## Si0.5Ge0.5 on Ge(001) with a substitutional Ga impurity (Ge or Si site) at the interface, 1.55 x 10^14 cm^-2
HSE06 hybrid DFT results
remark: the alloy is an ordered stand-in
energy of the substitutional solute deep inside the Ge region, relative to the primary interface site: -0.04 eV
energy difference ΔE (substitutional site in the 3rd Ge atomic plane minus main interfacial site): 0.00 eV
ΔE (substituting for Ge in Ge atomic layer 2, relative to the main interface site): 0.01 eV
relative energy (Si site in bulk-like Si0.5Ge0.5 vs. main interface site): 0.19 eV

## Zr0.8Sc0.2O1.9/GaN stack
r2SCAN meta-GGA results
remark: a learned potential made the glass
density of the insulating layer: 4.965 g cm⁻³
electronic dielectric constant of the gate insulator: 4.429

## ScGe(111) on a Ta2C(0001) substrate
r2SCAN+rVV10 results
separation work: 3.77 J m⁻²
shortest film–substrate distance: 2.61 angstrom
work function difference (ScGe minus Ta2C): -0.91 eV

## FeNi3(110) on a B6O(01-12) substrate
r2SCAN+rVV10 results
remark: this method failed a lab check: work of separation
separation work: 3.37 J m⁻²

## ZnSnAs2(101) on a ScVO4(100) substrate
r2SCAN+rVV10 with HSE06 band edges results
VBO (ZnSnAs2 relative to ScVO4): 3.68 eV
CBO (ZnSnAs2 relative to ScVO4): 0.18 eV

## P42/m PdS(001) on Fm-3m PbSe(100)
r2SCAN+rVV10 with HSE06 band edges results
VBO (PdS relative to PbSe): -0.86 eV

## tetragonal GeO2(100) on a LiC(011) substrate
r2SCAN+rVV10 with HSE06 band edges results
VBO (GeO2 relative to LiC): -3.14 eV
CBO (GeO2 relative to LiC): -4.03 eV

## Ti5Sn3/6H-SiC(0001) stack
r2SCAN meta-GGA results
energy per unit interface area: 1.61 J m⁻²